{"formula": "wurtzite GaN", "sg": "P63mc", "case": "F on N's site next to Mn on Ga's site, charge +2, spin 2, about Cs symmetry", "xc": "DD-PBE0 on HSE06 geometries", "net spin on all the F atoms [electrons]": 0.06, "net spin on all the Ga atoms [electrons]": 0.09, "net spin on all the Mn atoms [electrons]": 3.82, "net spin on all the N atoms [electrons]": 0.03}